Computed values

Al2O3 on Al0.25Ga0.75N(0001), Al atom (bonded to 1 O at 1.76 Å, 2 N at 1.85 to 1.87 Å and 1 F at 1.91 Å; bonded to the added F; 0.8 Å into the Al0.25Ga0.75N from the interface at the Ga face (0001) of Al0.25Ga0.75N) at an N vacancy with added F (charge +2; 1.4 Å into the Al0.25Ga0.75N from the interface at the Ga face (0001) of Al0.25Ga0.75N) in a stack by PBEsol ΔSCF on HSE06 geometries (remark: atoms' shifts narrowly missed their lab check; one small model of the interface; the glass has partly ordered; the frozen core made Al's shifts 12% off in test molecules) -> Al 2p CLS vs. the mean BE in the defect-free Al0.25Ga0.75N interior 1.73 eV, initial-state part of ΔEB(Al 2p) w.r.t. the mean EB of interior sites in Al0.25Ga0.75N with the defect absent 1.41 eV, core-hole screening term in the aluminum 2p photoemission shift from the mean line inside the Al0.25Ga0.75N before the defect is introduced 0.32 eV
amorphous Al2O3 on amorphous InGaZnO4, Al atom (bonded to 4 O at 1.77 to 1.96 Å and 1 F at 1.78 Å; bonded to the added F; 3.3 Å into the amorphous Al2O3 from the other interface) at an O vacancy with added 2 F (charge 0; 5.6 Å into the amorphous Al2O3 from the interface) in a stack by PBEsol ΔSCF on HSE06 geometries (remark: atoms' shifts narrowly missed their lab check; one small model of the interface; the frozen core made Al's shifts 12% off in test molecules) -> EB − ⟨EB⟩ for Al 2p (average taken inside the amorphous Al2O3 without the defect) 0.57 eV, initial-state Al 2p CLS vs. the mean line of the defect-free a-Al2O3 interior 0.51 eV, ΔBE(Al 2p), final-state component, w.r.t. avg. BE inside defect-free a-Al2O3 0.06 eV
monoclinic zirconium oxide [#14], La–Al defect pair (LaZr–AlZr), charge -2, atom: Al with 6 O at 1.84 to 2.11 Å, part of the defect by r²SCAN ΔSCF (remark: such values missed their lab check, which had only other elements) -> Al 2p binding energy minus that of aluminum substituting for zirconium in charge state -1 -0.41 eV, initial-state term of ΔEB(Al 2p) (reference: Al on the Zr site, defect charge -1) -0.42 eV, Al 2p XPS shift due to final-state effects (referenced to aluminum substituting for zirconium in the -1 charge state) 0.01 eV
amorphous Al2O3 on amorphous SiO2, Al atom (bonded to 4 O at 1.75 to 1.94 Å and 1 Al at 2.67 Å; 2.7 Å from the defect's centre; 5.3 Å into the amorphous Al2O3 from the interface) at an O vacancy (charge -2; 5.2 Å into the amorphous Al2O3 from the interface) in a stack by r²SCAN ΔSCF on HSE06 geometries (remark: atoms' shifts narrowly missed their lab check; one small model of the interface; the frozen core made Al's shifts 12% off in test molecules) -> EB − ⟨EB⟩ for Al 2p (average taken inside the amorphous Al2O3 without the defect) -1.64 eV